[r²SCAN] Ga-Zn-O in the amorphous phase (Ga:Zn at. ratio 5:1), Ga atom (bonded to 4 O; 2.47 Å from the defect) at an O vacancy with one H 4.0 Å away (charge +1; as H on metal; the missing O was bonded to 3 Ga; the metals nearest to the vacant site are Ga at 1.7 Å, Ga at 2.1 Å, Ga at 2.4 Å, Ga at 3.0 Å and Ga at 3.4 Å) (remark: not checked against measurements; a learned potential made the glass; includes a lasting rearrangement of the glass; without the cell's charged background, about 0.2 eV higher per unit of positive charge; with the core hole its sign may differ): initial-state contribution to the Ga 1s binding energy shift from the average over Ga atoms in the defect-free film = -0.07 eV, Ga 1s binding energy shift without final-state effects, relative to the same atom in the absence of the defect = -0.30 eV
[r2SCAN on HSE06 geometries] monoclinic zirconium dioxide [P2₁/c, monoclinic], substitutional Ti impurity at the Zr site (Ti_Zr), charge -1, spin 1/2, about C1 symmetry, nucleus: O with 1 Ti at 2.03 Å and 2 Zr at 2.04 to 2.11 Å, 2.03 Å from the atom with the most spin: e²qQ/h for ¹⁷O = -1.06 MHz, Voronoi atomic spin population ρ = 0.012 electrons
[GGA-PBEsol] titanium disilicide [Fddd, orthorhombic], randomly placed Ni atoms on Ti sites, 11.9 per 100 lattice sites, or 36% of the Ti sites: smallest nearest-neighbour separation between nickel atoms = 2.80 Å, d_min(Ni–Ti) = 2.81 Å, d_min(Ni–Si) = 2.26 Å, smallest nearest-neighbour separation between titanium atoms = 3.02 Å, d_min(Ti–Si) = 2.46 Å, smallest nearest-neighbour separation between silicon atoms = 2.35 Å
[r2SCAN+rVV10] vitreous GeSe₂, reaction Ge-Se + HF → Ge-F + H-Se of one molecule with one Ge-Se bond, at one 2.38 Å bond picked as typical, with the attacked Ge bonded to 4 Se, and the leaving Se to 2 Ge at an angle of 80° to the bond, in the product (remark: a learned potential made the glass): QTAIM charge of the attacked Ge center = 1.38 e, Bader charge of the leaving selenium = -0.12 e, Bader charge q of the F from the incoming molecule = -0.72 e, Bader charge on the transferred H atom = -0.04 e
[r2SCAN-D4//ωB97X-D3(BJ)] gas-phase reaction of VOCl₃ with CH₃CH(CH₃)OH giving VO(CH₃CH(CH₃)O)Cl₂ and HCl (remark: the same calculation in ωB97M-V missed its lab check on transition metals' reaction enthalpies): enthalpy of reaction at 298 K = -30.5 kJ mol⁻¹
[r2SCAN+rVV10] one Re atom on free-standing monolayer InSe with one Se vacancy in the upper face, at the transition state for passing through: deformation energy, E_def, of the 2D sheet = 5.78 eV
[r²SCAN] amorphous 4:1:1 indium-gallium-zinc oxide, O atom (bonded to 1 In, 1 Ga and 2 Zn; 2.56 Å from the defect) at an O vacancy holding two H (charge 0; as two H on metals; the missing O was bonded to 3 In and 1 Zn; nearest metals In at 2.2 Å, Zn at 2.2 Å, In at 2.3 Å, In at 2.5 Å and Ga at 3.2 Å) (remark: such values missed their lab check; a learned potential made the glass; the sign means little, as η is near 1): C_Q (e²qQ/h) of ¹⁷O = 2.48 MHz, asymmetry parameter η of the electric field gradient tensor = 0.92
[LAK on r2SCAN geometries] α-Ga₂O₃:Cl (R-3c) with Cl_O on 4.17% of O sites, 2.6×10²¹ cm⁻³, periodic array of neutral dopants, at the undoped r2SCAN lattice, no spin-orbit coupling (remark: the same calculation in HSE06 missed its lab check): rigid-band electron optical effective mass of the undoped host at equal carrier density = 0.533 m_e, unscreened plasma frequency ħω_p (rigid-band model of the undoped host, same electron density) = 2.59 eV